First-principles data

Formula, Symmetry, Functional, Unit cell dimension a [angstrom], Unit-cell parameter b [angstrom], Unit-cell parameter c [angstrom], Mass density [g/cc], Average nearest-neighbor distance [angstrom], Minimum distance from Al to its nearest neighbors [angstrom]
Hf4Fe4Cu2Rh2AlIn3, Fmm2, DFT-PBEsol, 8.753, 8.780, 12.56, 11.29, 2.634, 2.567